Q: What does r2SCAN+rVV10 give for single Sb atom on freestanding 1T-SnS₂ monolayer with two S vacancies at nearest sites on opposite faces (in the ground-state configuration)?
A: The total magnetisation is 1 μB.

Task: estimate the PBEsol in Quantum ESPRESSO on r2SCAN+rVV10 geometries result for a wurtzite-phase Al₀.₆₇Sc₀.₃₃N (0001) layer between two grounded N-terminated WN (0001) contacts (monodomain layer 8 cation planes thick, lower-fraction cation ordered into zigzag chains, abrupt junctions, WN (NiAs prototype) strained to be commensurate with the layer) (remark: the same calculation in HSE06 missed its lab check; an electrode reconstructed; a band edge is near the Fermi level in r2SCAN+rVV10, so carriers may spill into the film).
Answer: conduction-band offset from the electrode Fermi level (P away from the interface) 2.26 eV, n-type Schottky barrier with polarisation pointing towards the interface 2.63 eV, Schottky barrier for holes ΦBp (P away from the contact) 0.60 eV and hole SBH at the interface on the head side of the polarization vector 0.23 eV

Q: What does r2SCAN+rVV10 give for Ta(NMe2)5 adsorbed on α-cristobalite SiO2(101) with 4.9 single silanols per nm² (not dissociated, surface concentration 0.61E14 cm-2) (remark: this method missed its lab check; at best metastable, as a reacted form is lower in r2SCAN+rVV10)?
A: The adsorption energy, negative when adsorption is favourable is -0.93 eV.

Task: estimate the hybrid DFT (HSE06) result for substitutional strontium on the silicon site (Sr_Si) in zinc-blende silicon carbide (remark: a charge may not be stable).
Answer: (-1/-2) CTL above the VBM 2.05 eV and (-1/-2) CTL below the CBM 0.17 eV

Task: estimate the CCSD(T)//PBE0-D3(BJ) result for the gas-phase reaction PbH3 → PbH2 + H.
Answer: bond dissociation enthalpy at 298 K 131.5 kJ mol⁻¹

Task: estimate the ωB97X-D3(BJ) result for the oxidative addition Ir(acac)(CO) (g) + SiH₄ (g) → IrH(SiH₃)(acac)(CO) (g) (acac: acetylacetonate).
Answer: atomic charge of Ir in the first reactant from Hirshfeld population analysis 0.11 e, separation between the Si and H atoms of the second reactant's reacting bond 1.48 angstrom, Mayer's bond order for the reacting silicon-hydrogen bond in the second-listed reactant 0.96 and Hirshfeld charge of the silicon atom in the second reactant 0.29 e

Task: estimate the r2SCAN+rVV10 with HSE06 band edges + a hydrogenic model with r2SCAN's band mass result for substitutional copper on the antimony site (Cu_Sb) in rhombohedral antimony telluride (dopant-favourable growth limit, (Δμ_Cu, Δμ_Sb) = (-0.14, -0.33) eV with respect to the elements) (remark: an unsure finite-size correction; not checked against measurements).
Answer: ΔEf(q = 0) with the Fermi energy at the VBM 0.32 eV and ΔEf(q = -1) with the Fermi energy at the VBM 0.32 eV

Task: estimate the DD-r2SCAN result for substitutional bromine on the oxygen site (Br_O) in monoclinic hafnium oxide (most stable geometry for each charge state) (remark: not checked against measurements).
Answer: (+3/+1) CTL above the VBM 1.21 eV, shift per unit pressure of the (+3/+1) defect level measured from the valence band edge, ET − EV -18 meV/GPa and shift per unit pressure of the (+3/+1) trap depth measured from the conduction band edge, EC − ET 26 meV/GPa

Task: estimate the DFT (r2SCAN) result for the Σ3 (55-1)/(117)[1-10] asymmetric tilt grain boundary in fluorite NiSi2 (remark: not checked against measurements; the cut leaves faces that lie above the crystal's plain ones).
Answer: work of separation 2.28 J/m^2

Task: estimate the transition-state theory on RPBE with PBEsol's prefactor result for a single Cu adatom on Mo(110) with Mn in a quarter of its top layer (remark: not checked against measurements; the added element's arrangement is assumed).
Answer: per-path rate constant for hopping in the lowest-barrier direction at 25 °C 2.3e+07 s⁻¹, per-path rate constant for hopping in the lowest-barrier direction at 100 °C 2.3e+08 s⁻¹, per-path rate constant for hopping in the lowest-barrier direction at 250 °C 3.1e+09 s⁻¹ and per-path rate constant for hopping in the lowest-barrier direction at 400 °C 1.3e+10 s⁻¹

Q: What does RPBE//rev-vdW-DF2 give for the H-transfer step from adsorbed SiHF₂ to the Ru(0001) surface, SiHF₂* → SiF₂* + H* (remark: not checked against measurements)?
A: The ΔrE for separately adsorbed species is -0.05 eV.

Q: What does PBEsol ΔSCF on r2SCAN+rVV10 geometries give for an N atom (in C2H8NSi; bonded to 2 C and Si, and to Zn of the surface) of reacted SiH3(NMe2) (split into C2H8NSi (on O and Zn) and H (on Ga)) on clean amorphous InGaZnO₄ surface (at a coverage of 0.86/nm²) (remark: its lab check passed, but had no case like this; one small patch, and a learned potential made the glass; other products may be lower)?
A: The EB(N 1s) (adsorbate-free surface E_vac = 0, calibrated to one experimental line) is 405.59 eV.

Task: estimate the LAK + Landauer transport result for the Σ43 (556)[1-10] symmetric tilt grain boundary in bcc Ta (remark: the same calculation in r2SCAN missed its lab check; a lower structure may exist; may depend on the cell's size).
Answer: specific resistance (resistance × area) 1.37 fΩ m², R̄ 69.1 % and Landauer G/A 0.5048 ×10¹⁵ S/m²

Q: What does HSE06 on r2SCAN geometries give for an O atom (neighbours Ga at 1.84 Å (which has 4 O), In at 2.06 Å (4 O), In at 2.27 Å (6 O); H at 2.05 Å; 2.05 Å from the defect) at interstitial H (charge 0; as H on metal; nearest metals In at 1.9 Å, Ga at 2.3 Å, In at 2.5 Å, Ga at 2.9 Å and In at 3.1 Å) in amorphous InGaO_x (In/Ga = 1/1) (remark: a learned potential made the glass; the structure isn't a minimum in HSE06; this form is never the stable one in HSE06)?
A: The one-third of the trace of the ¹⁷O hyperfine tensor is -29.7 MHz, the ¹⁷O hyperfine tensor eigenvalue closest to zero is -4.7 MHz, the principal ¹⁷O hyperfine coupling constant of intermediate magnitude is -5.6 MHz and the principal value of A(¹⁷O) with the largest magnitude is -78.9 MHz.

Q: What does RPBE//r2SCAN+rVV10 give for the etch step (*Si)2(*SiH)Ge(OH) + H2O(g) → (*Si)(*SiH)Ge(OH)2 + *SiH (H2O breaking the Ge-Si back bond) on (2×1)-reconstructed Si₀.₅Ge₀.₅(100) surface with each dimer atom terminated by one hydrogen atom (at the Ge atom initially bonded to one O (1.81 Å) and three Si (2.40, 2.42, 2.46 Å), 2.42 Å bond cleaved, 1.22 nm² surface cell) (remark: r2SCAN+rVV10 missed its lab check on barriers; one random arrangement of the alloy)?
A: The forward barrier from the adsorbed state is 1.72 eV, the relative TS energy (separated reactants = 0) is 1.71 eV and the back-reaction barrier is 0.98 eV.

Task: estimate the transition-state theory on HSE06-D3(BJ)//r2SCAN+rVV10 result for the reaction OH* → O* + H* (decomposition of an adsorbed fragment; the group's H moves to a surface Si atom that is two bonds from its site, and its O atom bonds to a surface Si atom that is bonded to its site) at the two atoms of one dimer (Si-OH and Si-H) on (001)-(2×1) surface of Si, clean away from the reaction site (2.36 nm² surface cell) (remark: r2SCAN+rVV10 missed its lab check on barriers; a spin crossing wasn't calculated; its electronic state is in doubt).
Answer: log10 of the rate constant in s⁻¹ from the start of the path at 400 °C -0.8, log10 of the rate constant in s⁻¹ from the start of the path at 600 °C 2.2, log10 of the rate constant in s⁻¹ from the start of the path at 800 °C 4.2 and log10 of the rate constant in s⁻¹ from the start of the path at 1000 °C 5.5

Task: estimate the r2SCAN + spin-orbit coupling + Boltzmann transport with a constant mean free path result for C36 Zn₂Nb (P6₃/mmc, no. 194) (r2SCAN-optimized geometry) (remark: not checked against measurements).
Answer: orbital magnetoresistance with the field perpendicular to the current (three-axis average, field × mean free path = 100 T nm) 2.9 %, orbital magnetoresistance with the field perpendicular to the current (three-axis average, field × mean free path = 1000 T nm) 71 %, relative resistivity change from orbital motion in a longitudinal magnetic field, averaged over three axes at Bℓ = 100 T nm 0.54 % and relative resistivity change from orbital motion in a longitudinal magnetic field, averaged over three axes at Bℓ = 1000 T nm 8.5 %

Q: What does DFT (PBEsol) give for Al–vacancy pair on the Mo sublattice in Mo₃Al₈ (C2/m, no. 12) (lattice parameter β = 101 deg) (remark: the same calculation in r2SCAN missed its lab check on diffusion in compounds)?
A: The effective formation energy at 300 °C and exact stoichiometry is 3.22 eV.

Q: What does hybrid DFT (HSE06) give for an N atom (bonded to 3 Si at 1.71 to 1.74 Å; 1.7 Å from the defect's centre; 0.4 Å into the amorphous Si3N4 from the interface) at a Si dangling bond (backed by three N) (charge +1; 2.0 Å into the amorphous Si3N4 from the interface) in a stack of SiO₂-covered Si₃N₄ (model 2) (remark: one small model of the interface)?
A: The nitrogen partial atomic charge (IAO scheme, ground state) is -1.12 e.

Q: What does r2SCAN+rVV10 give for the band of the Ge-H stretch of GeH bonded to three Ge (5 modes per cell) at the reacting site before the step Ge-H* + Hf(NEtMe)4 → Ge-Hf(NEtMe)3* + HNEtMe on H-terminated Ge(100)-(2×1) (one H per dimer atom) (cell area 1.3 nm²)?
A: The lowest harmonic frequency in the band is 2053 cm-1, the harmonic wavenumber of the highest mode in the band is 2065 cm-1, the band position in the harmonic approximation with the electric vector perpendicular to the surface is 2065 cm-1 and the band position (harmonic, electric vector parallel to the surface) is 2055 cm-1.

Task: estimate the RPBE//rev-vdW-DF2 result for the reaction cyclo[CH2CH2CHCHCH]* → CpH* + H* on N-terminated ε-TaN(10-11) (remark: not checked against measurements).
Answer: ΔrE for separately adsorbed species -0.58 eV

Task: estimate the DFT (r2SCAN) result for an unsupported (111) film with a thickness of 1.86 nm, made of copper (Fm3̄m, no. 225) (9 layers of atoms, upper face decorated with ordered hydrogen adatoms (9 nm⁻²), J ∥ [101̄], T = 300 K, decomposed by projected weight in spheres around the atoms).
Answer: layer-resolved ballistic conductance fraction (layer 6 from the top) 11.5 %, layer-resolved ballistic conductance fraction (layer 7 from the top) 11.6 %, layer-resolved ballistic conductance fraction (layer 8 from the top) 10.8 % and layer-resolved ballistic conductance fraction (layer 9 from the top) 11.3 %

Q: What does transition-state theory on r2SCAN+rVV10 give for the reaction O-H* + HfI4 → O-HfI3* + HI on (0001) surface of β-Si₃N₄ with 6.0 OH and 6.0 NH groups per square nanometre (1.50 nm² slab cell, gas phase at 10 Pa) (remark: this method missed its lab check on sticking probabilities; a lower path may exist; includes a surface proton's move; the slab has a lower form)?
A: The Arrhenius Ea of the reaction from the adsorbed state at 250 °C is 1.53 eV, the log₁₀ of the Arrhenius prefactor for the surface reaction starting from the adsorbed state, in s⁻¹, at 250 °C is 13.4 and the log10 k_fwd (k_fwd in s⁻¹, adsorbed reactant) at 250 °C is -1.4.

Q: What does DFT (r2SCAN) give for a vacancy on the oxygen sublattice (V_O) in ordered Hf₀.₅Zr₀.₅O₂ (Pc, no. 7) (0 charge state, polar o-phase, Hf and Zr ordered on alternate (001) planes, O site with O–Hf = 2.12–2.24 Å (×2) and O–Zr = 2.15–2.26 Å (×2)) (remark: such values missed their lab check, which had only other elements)?
A: The Zr 3d XPS binding energy shift from the pristine host (initial-state approximation, one atom 2.1 Å away from the defect center) is -0.52 eV and the Zr 3d XPS binding energy shift from the pristine host (initial-state approximation, one atom 2.3 Å away from the defect center) is -0.32 eV.

Task: estimate the ωB97M-V//ωB97X-D3(BJ) result for gaseous NHF2 (name: difluoroamine) (remark: not checked against measurements).
Answer: adiabatic ionization energy (AIE) 11.13 eV, AEA (anion consists of loosely bound fragments) 1.81 eV and VDE of the anion (dissociated into weakly bound fragments) 4.22 eV

Task: estimate the HISS result for oxygen vacancy in amorphous In–Ga–Zn–O (In:Ga:Zn = 3:1:1) (168-atom model no. 3) (remark: a learned potential made the glass; not checked against measurements; the highest saddle's energy is only estimated).
Answer: long-range migration barrier from the lowest-energy site, charge state +2 1.66 eV

Task: estimate the rev-vdW-DF2 result for SiI₂CH₂CHCH₂* → SiICH₂CHCH₂* + I* on the Si-terminated CoSi₂(111) surface (remark: not checked against measurements).
Answer: ΔrE for separately adsorbed species -0.26 eV

Task: estimate the DFT (r2SCAN) result for interstitial H in non-crystalline In-Ga oxide of metal ratio In:Ga = 3:1 (OH species in charge state -1, O–Ga bond length 1.82 Å, O–In bond length 2.27 Å, nonbonded H···O 1.74 Å to the next O) (remark: a learned potential made the glass; this method's wavenumbers just missed their lab check).
Answer: harmonic O-H stretching frequency 3125 cm-1, d_O-H 0.995 angstrom and net Bader charge of H 0.61 e

Q: What does r2SCAN+rVV10 give for rock salt AlN with Y on 50% of the cation sites (stress-free, one quasi-random Al24Y24N48 cell)?
A: The effective CN of Al is 4.2, the average bond length of Al is 2.000 angstrom, the effective CN of Y is 5.5, the average bond length of Y is 2.356 angstrom, the effective CN of N is 4.1 and the average bond length of N is 2.121 angstrom.

Task: estimate the DFT (r2SCAN) result for substitutional iodine on the arsenic site (I_As) in zinc-blende gallium arsenide (F4̄3m, no. 216) (in the q = +2 charge state).
Answer: isotropic on-site force constant of I 4.3 eV/Å²

Task: estimate the LC-ωPBE-D3(BJ)/SMD//B3LYP-D4 with no outer waters result for the aqueous conversion of [Co(OH)4(H2O)2]⁻ (octahedral, singlet) to [Co(OH)4]⁻ (tetrahedral, quintet) (equation balanced using liquid H2O) (remark: not checked against measurements).
Answer: standard-state Gibbs free energy change (25 °C) -61.4 kJ mol⁻¹

Task: estimate the transition-state theory on rev-vdW-DF2//r2SCAN+rVV10 result for the reaction O-H* + MoCp2H2 → O-MoH2(C5H5)* + CpH (MoCp2H2 = bis(cyclopentadienyl)dihydridomolybdenum) at a full inhibitor layer of acetic acid (bound by AcOH + OH* → C2H3O2* + H2O; 5.4 per nm²) on amorphous Al₂O₃ with 7.2 OH per 100 Å² of surface (1.11 nm² slab cell, gas phase at 10 Pa) (remark: not checked against measurements; one patch of a glass that a learned potential made; the reference layer relaxed to a lower form; the slab has a lower form; with estimated vibrations).
Answer: log10 of the net rate per site in s⁻¹ at 150 °C, ignoring competing reactions -44.0, log10 of the net rate per site in s⁻¹ at 250 °C, ignoring competing reactions -35.8 and log10 of the net rate per site in s⁻¹ at 350 °C, ignoring competing reactions -30.2